Calculated properties

With rev-vdW-DF2, we obtain for wurtzite BP a polycrystalline P-wave velocity of 11.34 km s⁻¹, a transverse sound velocity v_t of the polycrystalline aggregate of 7.407 km s⁻¹ and a Debye characteristic temperature from elastic data of 1065 K. Experimentally, BP (F-43m) has a Debye temperature of 982 K.
Calculations on NaCl-type SnS with CHGNet 0.3.0 (machine-learned potential) yield a polycrystalline P-wave velocity of 3.086 km s⁻¹, a transverse sound velocity v_t of the polycrystalline aggregate of 1.046 km s⁻¹ and a Debye characteristic temperature from elastic data of 121.0 K. As measured, SnS (Pnma) has a longitudinal speed of sound of 3715 m/s (ultrasonic pulse echo) and a transverse speed of sound of 1701 m/s (ultrasonic pulse echo). As measured, SnS (orthorhombic layer, Pnma) has a Debye temperature of 300 K (calorimetric, three-dimensional Debye fit over narrow temperature range).